First-principles data

bulk SnO2 (P42/mnm) in which W substitutes for 4.17 mol% of the Sn (dopant density 1.1×10²¹ cm⁻³), periodically repeated neutral dopants, lattice constants fixed at the undoped r2SCAN values, no SOC by HSE06 on r2SCAN geometries (remark: not checked against measurements; dopant states pin the Fermi level, so the carrier count is an estimate) => mean energy of the second-lowest minority-spin W d level in the conduction band (above the valence band edge) 5.69 eV, bottom of the second-lowest minority-spin W d level in the conduction band (above the valence band edge) 5.55 eV, top of the second-lowest minority-spin W d level in the conduction band (above the valence band edge) 5.75 eV, filling of the second-lowest minority-spin W d level in the conduction band 0.0 %, share on W of the second-lowest minority-spin W d level in the conduction band 69 %